Computed values

| formula | symmetry | case | method | shortest Pb–O separation, defect charge 0 [Å] | Δr(Pb) from the lattice site, q = 0 [Å] |
|---|---|---|---|---|---|
| ordered Hf₀.₅Zr₀.₅O₂ | P2₁, #4 | Pb_Hf, ordered phase of the alloy | DFT (r2SCAN) | 2.09 | 0.05 |